Compound & Space group & System & Method & Calculated band-gap energy [eV] & experiment \\
\hline
ThGaAl & P-6m2 & - & r2SCAN & 0.0 & - \\
cubic OsNbSb & F-43m & - & HSE06 & 0.9 & - \\
cubic PdPbK2F6 & Fm-3m & - & r2SCAN & 1.8 & - \\
trigonal AlSCl & P3m1 & - & HSE06 & 4.9 & - \\
trigonal Zn2MgN2 & P-3m1 & - & DD-RSH-CAM with spin-orbit coupling & 1.6 & - \\
trigonal CuLuS2 & P3m1 & - & r2SCANh & 2.3 & - \\
tetragonal AlNb2 & I4/mmm & no spin & r2SCAN & 0.0 & AlNb2 (P42/mnm): band gap 0 eV (a metal, no gap) \\
orthorhombic PbK2O3 & Cmc21 & - & PBE & 1.3 & - \\
monoclinic CoRb2O3 & C2/m & - & r2SCAN & 1.3 & - \\
CuS2 & P42/mnm & - & r2SCAN & 0.0 & CuS2 (pyrite, Pa-3): band gap 0 eV (a metal, no gap) \\
RbLiBeF4 & P31c & - & DD-r2SCANH with spin-orbit coupling & 13.4 & - \\
rhombohedral Ba2RuO6B & R3m & - & r2SCAN & 1.4 & - \\
CdIn2O4 & Imma & - & DD-r2SCANH with spin-orbit coupling & 2.4 & - \\
hexagonal Os3WHf2 & P63/mmc & - & PBE & 0.0 & - \\
tetragonal FeV6P & I4/mmm & - & r2SCAN & 0.0 & - \\
tetragonal Fe4Cs7As4Br5 & P4/mmm & - & r2SCAN & 0.0 & - \\